Simulation summary

We ran rev-vdW-DF2 on the reaction HfCp2* → Hf(Cp)* + (Cp)* on Hf/N-terminated HfN(100) (remark: DFT didn't follow the whole path) and found that its Hf-C bond length in the transition state (breaking bond) is 2.45 Å, its magnitude of the TS imaginary frequency with the slab atoms held fixed is 65 cm⁻¹, its net charge on the adsorbate at the saddle point (Bader partitioning) is -0.18 e and its zero-point energy correction to the forward activation energy is -0.08 eV.